DFT results

## rhombohedral In3Se4 in #166, at 3 GPa
LDA results
density of states within about 0.2 eV of the Fermi level: 0.161 states/eV per atom